| crystal | space group | system | method | remark | result |
|---|---|---|---|---|---|
| neutral Lu atom interacting with a neutral Hf atom in vacuum | - | lowest electronic state found, head-on collision, by centre-of-mass energy | scalar-relativistic r2SCAN | not checked against measurements | distance of closest approach (at 300 eV) 0.967 Å; distance of closest approach (at 1000 eV) 0.746 Å; distance of closest approach (at 3000 eV) 0.569 Å |
| the (110) surface of tetragonal (P42/nmc) ZrO2 | - | indexed on the primitive cell, with water at a chemical potential of -1.0 eV from a free molecule's energy at 0 K, lowest termination found | r2SCAN+rVV10 | this method missed its lab check | surface energy 0.98 J/m² |
| MoOF3(a) → MoOF2(a) + F(a) on the Mo(110) surface with a preadsorbed oxygen density of 10.7 atoms/nm² | - | 1.12 nm² cell | rev-vdW-DF2 | this method missed its lab check on clean surfaces' barriers; the layer has a lower arrangement that the search missed; the layer rearranges into a higher form than its reference, and a lower one may exist; the clean surface was searched harder than the layer | energy of the transition state less that on the clean surface, both relative to the gas 1.95 eV |
| a-InGaZnO4 cooled at a rate of 3 × 10¹² K/s | - | H atom (neighbours Ga at 1.54 Å (which has 3 O); nearest O at 2.37 and 2.49 Å) at an O vacancy holding one H (charge -1; as H on metal; the missing O was bonded to 2 Ga and 1 Zn; nearest metals Ga at 1.6 Å, Zn at 1.7 Å, Ga at 2.1 Å, Ga at 3.1 Å and Zn at 3.5 Å) | HSE06 on r2SCAN geometries | such values missed their lab check, which had only other elements; a learned potential made the glass; it may ionize in a larger cell; metals trap two of the electrons, and in HSE06 such forms are almost never as stable as charge +1 | quadrupole coupling C_Q of ²H 0.077 MHz; field-gradient asymmetry η 0.13 |
| sphalerite-structure GaN:(Sr,Sn) with 25 at.% Sr and 25 at.% Sn relative to all cations | - | stress-free, one quasi-random Ga24Sr12Sn12N48 cell | DFT-LDA | not checked against measurements; a structure has almost no gap, so the k-mesh may be too coarse | energy relative to the wurtzite phase 66.2 meV per formula unit |
| gas-phase reaction V(NEt2)4 → V(NHEt)(NEt2)3 + C2H4 | - | - | transition-state theory on ωB97M(2)//PBE0-D3(BJ) | not checked against measurements | log10 of the high-pressure rate constant in s⁻¹ (200 °C) -16.5; log10 of the high-pressure rate constant in s⁻¹ (300 °C) -11.3; log10 of the high-pressure rate constant in s⁻¹ (400 °C) -7.6 |
| α-alumina | R-3c | H–vacancy defect pair (H_i–V_Al), charge -2, atom: Al with 6 O at 1.84 to 1.98 Å, 2.5 Å from the defect | HSE06 ΔSCF on r2SCAN geometries | such values missed their lab check, which had only other elements | core-level Al 2p binding-energy shift (relative to the perfect crystal) -1.42 eV |
| the gas-phase protolysis SiCl4 + HN(CH3)2 → SiCl3N(CH3)2 + HCl | - | - | ωB97M-V//ωB97X-D3(BJ) | - | Eckart tunneling factor at the highest transition state (100 °C) 1; Eckart tunneling factor at the highest transition state (200 °C) 1; Eckart tunneling factor at the highest transition state (300 °C) 1; Eckart tunneling factor at the highest transition state (400 °C) 1 |
| Ta((CH3)3CN)(N(CH3)2)3 + NH3 → Ta((CH3)3CNH)(N(CH3)2)3(NH2) (addition, gas phase) | - | - | PBE0-D3(BJ)//ωB97X-D3(BJ) | not checked against measurements | reaction enthalpy at 298 K -40.6 kJ/mol |
| bare ruthenium(0001) | - | (tert-butylimido)tris(dimethylamido)tantalum adsorbed on a full inhibitor layer of aniline (bound by aniline → C6H6N* + ½ H2; 1.9 per nm²), 1.57 nm² cell | transition-state theory on rev-vdW-DF2//r2SCAN+rVV10 | not checked against measurements; with estimated vibrations | Arrhenius activation energy of molecular desorption (250 °C) 0.83 eV; log10 of the rate constant of molecular desorption in s⁻¹ (150 °C) 9.8; log10 of the rate constant of molecular desorption in s⁻¹ (250 °C) 11.8; log10 of the rate constant of molecular desorption in s⁻¹ (350 °C) 13.0 |
| bare, unpassivated (100) TiN | - | C atom (in CHO2; bonded to H and 2 O) of reacted HCOOH (split into CHO2 (on Ti) and H (on N)), coverage 0.86 per nm² | RPBE ΔSCF on r2SCAN+rVV10 geometries | its lab check passed, but had no case like this; other products may be lower | core-level C 1s binding energy (from the Fermi level, calibrated to one measured line) 287.30 eV |
| gas-phase reaction AlH2(iBu) → AlH3 + Me2C=CH2 | - | - | r2SCAN-D4//PBE0-D3(BJ) | not checked against measurements | reaction enthalpy at 298 K 104.8 kJ/mol |
| polar orthorhombic (Pca21) ZrO2 with Mg on 3.12% of the cation sites and compensating vacancies on 1.56% of the O sites | - | (001) film at +1% biaxial strain, one quasi-random Zr31MgO63 cell, single domain, axis 1 the long one and 3 along the polarization as counted from fluorite | DFT-LDA | not checked against measurements | piezoelectric constant e33 -1.90 C/m²; piezoelectric constant e31 -1.48 C/m²; piezoelectric constant e32 -1.72 C/m²; piezoelectric constant e15 -0.28 C/m²; piezoelectric constant e24 0.69 C/m² |
| Dy2O3 | Ia-3 | interstitial Mo, in the growth that favours it most, with chemical potentials relative to the elements of 0 eV for Mo | r2SCAN with HSE06 band edges | a lower state may be missing; an unsure finite-size correction; the guest's 4f shell is frozen; not checked against measurements | formation energy with Fermi level at valence band top (charge +6) -8.62 eV; formation energy with Fermi level at valence band top (charge +5) -7.71 eV; formation energy with Fermi level at valence band top (charge +4) -6.42 eV; formation energy with Fermi level at valence band top (charge +3) -4.97 eV; formation energy with Fermi level in mid gap 3.20 eV |
| amorphous-phase In2O3 | - | In atom (neighbours O at 2.08, 2.11, 2.14, 2.18 and 2.30 Å; nearest metal In at 3.21 Å; 2.23 Å from the defect) at an O vacancy (charge +1; the missing O was bonded to 4 In; nearest metals In at 1.9 Å, In at 2.2 Å, In at 2.2 Å, In at 2.7 Å and In at 4.0 Å) | LAK on r2SCAN geometries | not checked against measurements; a learned potential made the glass; it may ionize in a larger cell; the isotropic part lacks core polarization; this form is never the stable one in HSE06 | isotropic ¹¹⁵In hyperfine coupling 28.0 MHz; principal ¹¹⁵In hyperfine value (smallest in size) 19.0 MHz; principal ¹¹⁵In hyperfine value (middle in size) 21.0 MHz; principal ¹¹⁵In hyperfine value (largest in size) 44.0 MHz |
| gaseous PHF2 | - | name: difluorophosphine | ωB97M-V//ωB97X-D3(BJ) | not checked against measurements | adiabatic ionization energy 10.36 eV |
| amorphous SiO2 surface with OH at an areal density of 4.1 nm⁻² | - | surface Si atom (bonded to 3 O, and to O of the adsorbate; 1.6 Å below the adsorbate-free surface's top heavy atom) beside reacted Hf(OEt)4 (split into C6H15HfO3 (on O) and C2H5O (on Si)), coverage 0.34 per nm² | PBEsol ΔSCF on r2SCAN+rVV10 geometries | its lab check passed, but had no case like this; one small patch, and a learned potential made the glass; the surface is metastable, as it has a lower form; other products may be lower | core-level Si 2p3/2 binding energy (from the vacuum level of the adsorbate-free surface, calibrated to one measured line) 108.57 eV; core-level Si 2p3/2 binding-energy shift (relative to the substrate's own line) -0.02 eV |
| reaction TaH2(Cp)* → TaH(Cp)* + H* on Si-terminated TaSi2(10-12) | - | - | optB88-vdW//rev-vdW-DF2 | the same calculation in rev-vdW-DF2 missed its lab check; the surface itself rearranges | activation barrier from the adsorbed reactant 0.28 eV |
| Si0.5Ge0.5(100) (2×1) reconstruction with one H on each atom of the dimers | - | etch step (*Ge)2(*GeH)SiH + HCl(g) → (*Ge)2SiHCl + *GeH2 (HCl breaking the Si-Ge dimer bond), at a site where one Si atom starts bonded to H at 1.49, Ge at 2.38, Ge at 2.39, Ge at 2.44 Å, 1.22 nm² cell | r2SCAN+rVV10 | not checked against measurements; one random arrangement of the alloy | adsorption energy before reaction (negative if bound) -0.14 eV; reaction energy (from the separated reactants to the product) -0.85 eV |
| amorphous In-Ga-Zn oxide (In:Ga:Zn = 4:2:3) | - | Zn atom (bonded to 4 O at 1.95 to 2.01 Å), defect-free, quenched sample 5 | r2SCAN with semicore states | such values missed their lab check; a learned potential made the glass | quadrupole coupling C_Q of ⁶⁷Zn 30.1 MHz |
| neutral He atom interacting with a neutral Ni atom in vacuum | - | lowest electronic state found, relative to the separate atoms | scalar-relativistic r2SCAN | not checked against measurements | interaction energy (2 Å apart) 0.243 eV; interaction energy (2.2 Å apart) 0.170 eV; interaction energy (2.4 Å apart) 0.116 eV; interaction energy (2.6 Å apart) 0.076 eV; interaction energy (2.8 Å apart) 0.048 eV |
| gaseous Ir(EtCp)(CO) | - | name: carbonyl(ethylcyclopentadienyl)iridium | ωB97M-V//ωB97X-D3(BJ) | a ground state's spin is unsure | change in the cation's energy on relaxing from the neutral's geometry -0.37 eV; change in the anion's energy on relaxing from the neutral's geometry -0.25 eV |
| (100) surface of β-ZrF4 | - | reaction Zr(OCH3)* + F* + Si(CH3)3(OCH3)(g) → Zr(OCH3)2* + SiF(CH3)3(g) at a top Zr atom (originally bonded to 6 F), 1.54 nm² cell | HSE06-D3(BJ)//r2SCAN+rVV10 | not checked against measurements; a state may be metastable | reaction energy of the ligand's uptake -0.24 eV |
| CH3Br(ads) → CH3(ads) + Br(ads) on Si-terminated NbSi2(10-12) | - | - | rev-vdW-DF2 | not checked against measurements | reaction energy (each species adsorbed separately) -1.92 eV |